Formula  Space group  Case  Functional  Remark  Result
SnPbSSe  -  sheet  SCAN  doubtful  E_vac − E_VBM 3.75 eV
TiGe₂O₆  C2  -  DFT-PBEsol  doubtful  direction-averaged hole mass m_h (harmonic mean) 3.943 m₀
TiTaNbCo₉  P4mm  -2% biaxial strain parallel to (001)  PET-OMat-S (machine-learned potential)  -  volume per atom 11.6 Å³ per atom
ZrSnGe₂O₈  Cmmm  -  SevenNet-0 (machine-learned potential)  -  volume per atom 11.3 Å³ per atom